{"compound": "H-passivated Ge(100)-2×1 with each dimer atom bonded to one H", "system": "reaction MoF6 → MoF5* + F*, cell footprint 1.28 nm²", "method": "rev-vdW-DF2//r²SCAN+rVV10", "remark": "r2SCAN+rVV10 missed its lab check on barriers; a structure isn't fully relaxed; an electron probably moves on adsorption; its electronic state is in doubt", "barrier height measured from the adsorbed state [eV]": 1.80}
{"compound": "bare W(110)", "system": "reaction Mo(C6H6)2 → C12H11Mo* + H* (by C-H scission) at a full inhibitor layer of acetylacetone (enol) (bound by Hacac → C5H7O2* + ½ H2; 2.7 per nm²), 1.48 nm² cell", "method": "optB88-vdW//r²SCAN+rVV10", "remark": "not checked against measurements; an unconfirmed saddle; the top may be a constrained point on the way into the layer", "barrier height measured from the adsorbed state [eV]": 3.38}
{"compound": "Cu2O(100) with 5.6 μ-OH per square nanometre (modelling native copper oxide) carrying the O-MoOF3* from O-H* + MoOF4 → O-MoOF3* + HF", "system": "reaction MoOF3* + H2 → MoHOF2* + HF, cell footprint 1.43 nm²", "method": "HSE06-D3(BJ)//r²SCAN+rVV10", "remark": "not checked against measurements; its electronic state is in doubt; the precursor's own reaction is doubtful", "barrier height measured from the adsorbed state [eV]": 1.05, "apparent activation energy relative to the separated reactants [eV]": 0.93, "final-state energy with products adsorbed, relative to reactants at infinite separation [eV]": 0.68, "ΔE, separated reactants → separated products [eV]": 1.16, "desorption energy of the gaseous by-product [eV]": 0.48}
{"compound": "bare TiN(100)", "system": "reaction MoCl5 → MoCl4* + Cl* at a full inhibitor layer of benzoic acid (bound by PhCOOH → C7H5O2* + ½ H2; 5.6 per nm²), 1.78 nm² cell", "method": "optB88-vdW//r²SCAN+rVV10", "remark": "not checked against measurements; a surface atom is drawn up, over an unknown barrier; from a constrained structure, not a true saddle; the adsorbed precursor is ionized, so this holds only at about one per cell", "barrier height measured from the adsorbed state [eV]": 6.16}
{"compound": "disordered RuO2 layer on Ru(0001), with 3.8 OH per nm² (a model of ruthenium's native oxide), carrying the product of O-H* + MoOCl4 → O-MoOCl3* + HCl", "system": "reaction MoOCl3* + H2 → MoHCl3(OH)*, cell footprint 1.57 nm²", "method": "RPBE//r²SCAN+rVV10", "remark": "not checked against measurements; its electronic state is in doubt; one patch of a glass that a learned potential made", "barrier height measured from the adsorbed state [eV]": 1.32, "apparent activation energy relative to the separated reactants [eV]": 1.42, "final-state energy with products adsorbed, relative to reactants at infinite separation [eV]": 0.59}
{"compound": "clean (111) face of CoSi2 exposing a Si-Co-Si triple layer", "system": "reaction [C4H9S]* + MoCl5 → Cl* + [C4H9S]MoCl4 at a full inhibitor layer of butanethiol (bound by BuSH → C4H9S* + H*; 3.6 per nm²), cell footprint 1.10 nm²", "method": "optB88-vdW//r²SCAN+rVV10", "remark": "not checked against measurements; the adsorbed precursor is ionized, so this holds only at about one per cell", "barrier height measured from the adsorbed state [eV]": 1.93}
{"compound": "amorphous SiO2 with 4.1 Si-CH3 groups/nm²", "system": "reaction Ru(PhEt)(Et-chd) → Ru(PhEt)* + Et-chd (Ru(PhEt)(Et-chd) = (1-ethyl-1,4-cyclohexadiene)(ethylbenzene)ruthenium), cell footprint 1.45 nm²", "method": "ωB97M-V//r²SCAN+rVV10", "remark": "r2SCAN+rVV10 missed its lab check on barriers; a lower path may exist; from a constrained structure, not a true saddle; may include the release of crowding strain; one patch of a glass that a learned potential made; the slab may have a lower form", "barrier height measured from the adsorbed state [eV]": 2.82, "apparent activation energy relative to the separated reactants [eV]": 1.97}
{"compound": "amorphous TiO2 with 4.1 OH per nm², carrying the product of O-H* + MoCp2H2 → O-MoH(C5H5)2* + H2", "system": "reaction MoH(C5H5)2* + H2 → MoH2(C5H5)* + CpH, 1.46 nm² cell", "method": "r²SCAN+rVV10", "remark": "not checked against measurements; a lower path may exist; one patch of a glass that a learned potential made; the adsorbed and transition states count from slightly different forms of the surface; the reference surface relaxed to a lower form; the surface rearranged as it relaxed", "barrier height measured from the adsorbed state [eV]": 1.65}
{"compound": "Ru(0001) (clean surface)", "system": "reaction C8H20NSi* → CH2* + C7H18NSi* at a full inhibitor layer of (tert-butyl)(dimethylamino)dimethylsilane (bound by SiMe2(tBu)(NMe2) → SiC8H20N* + ½ H2; 1.9 per nm²), cell footprint 1.57 nm²", "method": "optB88-vdW//r²SCAN+rVV10", "remark": "r2SCAN+rVV10 missed its lab check on layers' densities and losses; other bonds change too", "kinetic barrier [eV]": 0.53}
{"compound": "amorphous HfO2 with 6.7 OH per nm²", "system": "reaction OH* + OctSH → C8H17S* + H2O (OctSH = 1-octanethiol), 2.39 nm² cell", "method": "optB88-vdW//r²SCAN+rVV10", "remark": "r2SCAN+rVV10 missed its lab check on barriers; a lower path may exist; one patch of a glass that a learned potential made", "barrier height measured from the adsorbed state [eV]": 0.62, "apparent activation energy relative to the separated reactants [eV]": -1.05}
{"compound": "Si(100)-(2×1), with one NH2 and one H on each dimer, and every NH2 on the same side of the row", "system": "reaction Si-H* + RuO4 → Si-(RuO4·H)*, 1.18 nm² cell", "method": "rev-vdW-DF2//r²SCAN+rVV10", "remark": "r2SCAN+rVV10 missed its lab check on barriers; a lower path may exist; a lower, reacted state exists; an electron probably moves on adsorption", "barrier height measured from the adsorbed state [eV]": 0.08}
{"compound": "bare Cu(111)", "system": "reaction C4H7O2* → C3H7* + CO2 at a full inhibitor layer of butanoic acid (bound by nPrCOOH → C4H7O2* + ½ H2; 6.1 per nm²), 1.48 nm² cell", "method": "rev-vdW-DF2//r²SCAN+rVV10", "remark": "r2SCAN+rVV10 missed its lab check on layers' densities and losses", "kinetic barrier [eV]": 2.75, "energy of reaction to the separated products [eV]": 1.92}
{"compound": "bare Co(0001)", "system": "reaction RuCpEt(CO)2 → C9H9O2Ru* + H* (by C-H scission; RuCpEt(CO)2 = dicarbonyl(cyclopentadienyl)(ethyl)ruthenium), 0.84 nm² cell", "method": "optB88-vdW//r²SCAN+rVV10", "remark": "r2SCAN+rVV10 missed its lab check on barriers", "barrier height measured from the adsorbed state [eV]": 0.34, "apparent activation energy relative to the separated reactants [eV]": -1.59}
{"compound": "amorphous Si3N4 with surface densities of 4.3 NH2 and 4.3 NH per nm²", "system": "reaction N-H* + CCTBA → N-Co2(CO)6(C6H10·H)* (with further changes of bonds; CCTBA = dicobalt hexacarbonyl tert-butylacetylene), cell footprint 1.16 nm²", "method": "optB88-vdW//r²SCAN+rVV10", "remark": "r2SCAN+rVV10 missed its lab check on barriers; a higher saddle may lie on the way; a lower path may exist; a lower, reacted state exists; its edge-sharing tetrahedra may be unusually reactive; one patch of a glass that a learned potential made; the slab has a lower form", "barrier height measured from the adsorbed state [eV]": 2.25}
{"compound": "hydroxylated m-ZrO2(-111), bridging OH coverage 4.5 nm⁻²", "system": "reaction O-H* + MoO2(acac)2 → O-MoO2(acac)* + Hacac (MoO2(acac)2 = bis(acetylacetonato)dioxomolybdenum), cell footprint 1.33 nm²", "method": "ωB97M-V//r²SCAN+rVV10", "remark": "r2SCAN+rVV10 missed its lab check on barriers; includes a rearrangement of the surface", "barrier height measured from the adsorbed state [eV]": 0.95}
{"compound": "bare (100) face of TiC", "system": "reaction HfCp(NMe2)3 → C11H22HfN3* + H* (by C-H scission; HfCp(NMe2)3 = (cyclopentadienyl)tris(dimethylamido)hafnium), cell footprint 1.21 nm²", "method": "r²SCAN+rVV10", "remark": "this method missed its lab check on barriers", "barrier height measured from the adsorbed state [eV]": 1.19, "apparent activation energy relative to the separated reactants [eV]": -0.45}
{"compound": "Si0.5Ge0.5(100), with OH on each dimer's Si and H on its Ge, on alternate sides of the row", "system": "reaction HfCl4 → HfCl3* + Cl* (opening one of the surface's Si-Si bonds), 1.22 nm² cell", "method": "HSE06-D3(BJ)//r²SCAN+rVV10", "remark": "r2SCAN+rVV10 missed its lab check on barriers; a lower path may exist; one random arrangement of the alloy", "barrier height measured from the adsorbed state [eV]": 2.80, "apparent activation energy relative to the separated reactants [eV]": 1.44}
{"compound": "Rh(111) (clean surface)", "system": "reaction Ru(EtCp)2 → Ru(EtCp)* + EtCp* (Ru(EtCp)2 = bis(ethylcyclopentadienyl)ruthenium), cell footprint 0.99 nm²", "method": "rev-vdW-DF2//r²SCAN+rVV10", "remark": "r2SCAN+rVV10 missed its lab check on barriers; a higher saddle may lie on the way; crowded by its periodic images; its electronic state is in doubt; r2SCAN+rVV10's magnetism here may be an artefact; the adsorbed molecule has a nearly broken bond", "barrier height measured from the adsorbed state [eV]": 0.13}
{"compound": "Mo(110) (clean surface)", "system": "reaction MoO2Cl2 → MoO2Cl2* (between the inhibitors) at a full inhibitor layer of hexanethiol (bound by HexSH → C6H13S* + ½ H2; 5.9 per nm²), less one molecule per cell,, cell footprint 1.54 nm²", "method": "r²SCAN+rVV10", "remark": "not checked against measurements; the adsorbed precursor is ionized, so this holds only at about one per cell; the inhibitors move aside, over an unknown barrier; the reference layer relaxed to a lower form; the top may be a constrained point on the way into the layer", "barrier height measured from the adsorbed state [eV]": 0.70}
{"compound": "amorphous MoO3 surface bearing 4.1 OH groups per square nanometer, a model of the native oxide on Mo metal", "system": "reaction O-H* + Ru(tmm)(CO)3 → O-Ru(CO)3(tmm·H)* (Ru(tmm)(CO)3 = tricarbonyl(trimethylenemethane)ruthenium) at a full inhibitor layer of butylphosphonic acid (bound by BuPO3H2 + OH* → PC4H10O3* + H2O; 3.4 per nm²), less one molecule per cell,, cell footprint 1.46 nm²", "method": "r²SCAN+rVV10", "remark": "not checked against measurements; a structure isn't fully relaxed; from a constrained structure, not a true saddle; one patch of a glass that a learned potential made; the reference layer relaxed to a lower form", "barrier height measured from the adsorbed state [eV]": 1.47}
{"compound": "4H-SiC(0001) with 1 ML of H (one atop each surface Si)", "system": "reaction Ru(dmbd)(CO)3 → Ru(dmbd)(CO)2* + CO (Ru(dmbd)(CO)3 = tricarbonyl(2,3-dimethylbutadiene)ruthenium), cell footprint 0.98 nm²", "method": "ωB97M-V//r²SCAN+rVV10", "remark": "r2SCAN+rVV10 missed its lab check on barriers; on the hexagonally stacked one of this polytype's two terraces", "barrier height measured from the adsorbed state [eV]": 1.54, "apparent activation energy relative to the separated reactants [eV]": 1.00}
{"compound": "bare cubic TaN(100), distorted", "system": "reaction Hf(NEtMe)4 → C12H31HfN4* + H* (by C-H scission, with the H going to the surface's N; Hf(NEtMe)4 = tetrakis(ethylmethylamido)hafnium), 1.54 nm² cell", "method": "rev-vdW-DF2//r²SCAN+rVV10", "remark": "r2SCAN+rVV10 missed its lab check on barriers; a structure isn't fully relaxed; its electronic state is in doubt; the ideal slab's distortion is peculiar to this cell", "barrier height measured from the adsorbed state [eV]": 1.02, "apparent activation energy relative to the separated reactants [eV]": -2.08}
{"compound": "(0001) facet of hexagonal La2O3 bearing 10.0 hydroxyl (OH) groups per square nanometer", "system": "reaction Hf(NMe2)4 → Hf(NMe2)3* + NMe2* (Hf(NMe2)4 = tetrakis(dimethylamido)hafnium), cell footprint 1.20 nm²", "method": "optB88-vdW//r²SCAN+rVV10", "remark": "r2SCAN+rVV10 missed its lab check on barriers; a lower path may exist; includes a rearrangement of the surface; the slab has a lower form; the surface has many forms, and lower ones may exist", "barrier height measured from the adsorbed state [eV]": 1.17}
{"compound": "amorphous InGaZnO4 surface with an OH density of 6.9 nm⁻²", "system": "reaction O-H* + Ru(PhEt)(Et-chd) → O-Ru(PhEt)(Et-chd·H)* (Ru(PhEt)(Et-chd) = (1-ethyl-1,4-cyclohexadiene)(ethylbenzene)ruthenium), cell footprint 1.16 nm²", "method": "HSE06-D3(BJ)//r²SCAN+rVV10", "remark": "r2SCAN+rVV10 missed its lab check on barriers; a lower path may exist; crowded by its periodic images; one patch of a glass that a learned potential made; the slab has a lower form", "barrier height measured from the adsorbed state [eV]": 1.25, "apparent activation energy relative to the separated reactants [eV]": -0.09}
{"compound": "amorphous WO3 with an OH density of 4.1 nm⁻², as a model of native W oxide", "system": "reaction Mo(MeCp)(CO)2(NO) → Mo(CO)2(NO)* + MeCp* (Mo(MeCp)(CO)2(NO) = dicarbonyl(methylcyclopentadienyl)(nitrosyl)molybdenum), cell footprint 1.46 nm²", "method": "optB88-vdW//r²SCAN+rVV10", "remark": "r2SCAN+rVV10 missed its lab check on barriers; from a constrained structure, not a true saddle; one patch of a glass that a learned potential made", "barrier height measured from the adsorbed state [eV]": 1.37, "apparent activation energy relative to the separated reactants [eV]": 0.38}
{"compound": "bare NiAl(110)", "system": "reaction Hf(NEtMe)4 → C12H31HfN4* + H* (by C-H scission; Hf(NEtMe)4 = tetrakis(ethylmethylamido)hafnium), 0.92 nm² cell", "method": "optB88-vdW//r²SCAN+rVV10", "remark": "r2SCAN+rVV10 missed its lab check on barriers; crowded by its periodic images", "barrier height measured from the adsorbed state [eV]": 0.92, "apparent activation energy relative to the separated reactants [eV]": -1.35}
{"compound": "AlN(0001), with NH2 on three in four of the top Al atoms and NH3 on the rest, carrying the product of N-H* + MoOF4 → N-MoOF3* + HF", "system": "reaction MoOF3* + H2 → MoHF3(OH)*, 1.00 nm² cell", "method": "r²SCAN+rVV10", "remark": "not checked against measurements; the adsorbed and transition states count from slightly different forms of the surface; the polar slab has an unscreened field; the precursor's own reaction is doubtful; the reference surface relaxed to a lower form", "barrier height measured from the adsorbed state [eV]": 1.80}
{"compound": "rutile SnO2(110) bearing 4.7 on-top (terminal) OH and 4.7 bridging OH per square nanometre", "system": "reaction Ru(dmbd)(CO)3 → Ru(dmbd)(CO)2* + CO (Ru(dmbd)(CO)3 = tricarbonyl(2,3-dimethylbutadiene)ruthenium), cell footprint 1.29 nm²", "method": "rev-vdW-DF2//r²SCAN+rVV10", "remark": "r2SCAN+rVV10 missed its lab check on barriers; sensitive to the slab's thickness", "barrier height measured from the adsorbed state [eV]": 1.29, "apparent activation energy relative to the separated reactants [eV]": 0.76}
{"compound": "Pt(111) (clean surface)", "system": "reaction Ru(EtCp)(NC4H4) → C11H12NRu* + H* (by C-H scission; Ru(EtCp)(NC4H4) = (ethylcyclopentadienyl)(pyrrolyl)ruthenium), cell footprint 1.07 nm²", "method": "RPBE//r²SCAN+rVV10", "remark": "r2SCAN+rVV10 missed its lab check on barriers; a lower, reacted state exists; its electronic state is in doubt", "barrier height measured from the adsorbed state [eV]": 1.13}
{"compound": "bare C54-TiSi2(001) slab", "system": "reaction Hf(NMe2)4 → C8H23HfN4* + H* (by C-H scission; Hf(NMe2)4 = tetrakis(dimethylamido)hafnium) at a full inhibitor layer of butylphosphonic acid (bound by BuPO3H2 → PC4H10O3* + H*; 3.8 per nm²), cell footprint 1.57 nm²", "method": "rev-vdW-DF2//r²SCAN+rVV10", "remark": "not checked against measurements; an unconfirmed saddle; the slab has a lower form", "barrier height measured from the adsorbed state [eV]": 1.77}